DFT results

| Compound | Symmetry | Case | Method | Highest long-lived on-site d-electron moment in the paramagnetic (PM) phase [Bohr magnetons] | Largest equal-time local magnetic moment of any d shell [Bohr magnetons] | Quasiparticle mass renormalization |
|---|---|---|---|---|---|---|
| NiPt4Co5 | P3m1 | - | PBEsol+DMFT | 1.496 | 1.867 | 2.898 |
| Ta5VPd2 | P-4m2 | - | PBEsol+DMFT | 0.683 | 2.006 | 1.219 |
| Fe2CoNiGe8 | Immm | -1.6% biaxial strain in the (010) plane | PBEsol+DMFT | 0.434 | 1.662 | 1.439 |
| IrFeCaGe2 | I-4m2 | +0.75% biaxial strain parallel to (100) | PBEsol+DMFT | 1.416 | 2.129 | 2.455 |